First-principles data

W3Mo3Al2 (R32)
functional: r2SCAN
color coordinate L*: 81
a* coordinate in CIELAB color space: -1
yellowness (b*): 2
C*: 2

orthorhombic Ti6NbIr5 (Cmmm)
functional: r2SCAN
color coordinate L*: 83
a* coordinate in CIELAB color space: -1
yellowness (b*): 8
C*: 8

orthorhombic LaPd2Bi (Pmmn)
functional: r2SCAN
color coordinate L*: 70
a* coordinate in CIELAB color space: 6
yellowness (b*): 5
C*: 7

tetragonal Fr2TlBr4 (I4/mmm)
functional: r2SCAN+rVV10
color coordinate L*: 38
a* coordinate in CIELAB color space: -2
yellowness (b*): 9
C*: 9

monoclinic Ti2Nb8Mo (C2/m)
functional: r2SCAN
color coordinate L*: 79
a* coordinate in CIELAB color space: 2
yellowness (b*): 0.00
C*: 2

orthorhombic Y2NiB10 (Pbam)
functional: r2SCAN
color coordinate L*: 70
a* coordinate in CIELAB color space: 0.00
yellowness (b*): 6
C*: 6

rhombohedral NbZn3Ga3 (R-3m)
functional: r2SCAN
color coordinate L*: 71
a* coordinate in CIELAB color space: -3
yellowness (b*): -5
C*: 6

orthorhombic Ba3O2F (Immm)
functional: r2SCAN
color coordinate L*: 50
a* coordinate in CIELAB color space: 59
yellowness (b*): 63
C*: 86

hexagonal ordered Ta0.5Nb0.5Se2 (P-6m2)
functional: r2SCAN+rVV10
color coordinate L*: 63
a* coordinate in CIELAB color space: -1
yellowness (b*): -5
C*: 5

monoclinic MgPdZnGa2 (P21/m)
functional: r2SCAN
color coordinate L*: 83
a* coordinate in CIELAB color space: 3
yellowness (b*): -3
C*: 4

tetragonal Zr2IrIn (P4/mmm)
functional: r2SCAN
color coordinate L*: 77
a* coordinate in CIELAB color space: 0.00
yellowness (b*): 1
C*: 1

orthorhombic La2Pt9Al (Cmmm)
functional: r2SCAN
color coordinate L*: 83
a* coordinate in CIELAB color space: 0.00
yellowness (b*): 4
C*: 4

rhombohedral Bi6VO12 (R-3)
functional: r2SCAN
color coordinate L*: 64
a* coordinate in CIELAB color space: -9
yellowness (b*): 24
C*: 25

monoclinic Nb2PtSe4S2 (C2/m)
functional: r2SCAN+rVV10
color coordinate L*: 67
a* coordinate in CIELAB color space: 0.00
yellowness (b*): -1
C*: 1

hexagonal La5In (P-62m)
functional: r2SCAN
color coordinate L*: 87
a* coordinate in CIELAB color space: -2
yellowness (b*): 1
C*: 2

HfNiGa (P-62c)
functional: r2SCAN
color coordinate L*: 79
a* coordinate in CIELAB color space: -1
yellowness (b*): 1
C*: 2